DFT results

- cubic RuSi(100) covered by cubic ErSb(100): r2SCAN+rVV10 shortest distance across 2.61 Å, interface dipole -0.538 eV
- InSe(0001) [P6_3/mmc] covered by cubic LaCd(111): r2SCAN+rVV10 (remark: this method failed a lab check: work of separation) work of separation 2.20 J/m²
- Pbcn W2C(101) on P-3m1 HfS2(0001): r2SCAN+rVV10 (remark: this method failed a lab check: work of separation) work of separation 1.86 J/m²
- Fm-3m Au(111) on Fm-3m Rb2S(110), fit 2: r2SCAN+rVV10 shortest distance across 2.50 Å, interface dipole 2.84 eV
- PbFCl-type LaSF(001) grown on tetragonal CdGeAs2(100): r2SCAN+rVV10 with HSE06 band edges valence offset (film less substrate) -2.44 eV, conduction offset (film less substrate) -0.544 eV
- Fm-3m Pt(110) on Pnma Sb2S3(100): r2SCAN+rVV10 with HSE06 band edges (remark: this method failed a lab check: a barrier's change between two metals on one substrate) electron barrier 1.07 eV, hole barrier 0.719 eV; vs lab value: Pt on Sb2S3: Schottky barrier for electrons 0.59 eV (n-type, chemically deposited polycrystalline film, measured at 1 MHz)
- Pnma Ru4Si3(001) on Fm-3m Cu(111): r2SCAN+rVV10 work of separation 3.35 J/m², shortest distance across 2.26 Å, contact potential -0.408 eV
- Ti2CS MAX phase: DFT-r2SCAN calculated band gap 0.0 eV; vs lab value: band gap 0 eV (MAX phase, a metal, no gap)